DFT results

## MgMnIr₂ [P4/mmm, no. 123]
r2SCAN meta-GGA results
magnitude of the spin contribution to the manganese magnetic moment in the presence of SOC: 3.50 Bohr magnetons

## Y₃AuAl₂ [P4/mmm, no. 123]
r2SCAN meta-GGA results
mean atomic volume: 23.5 Å³/atom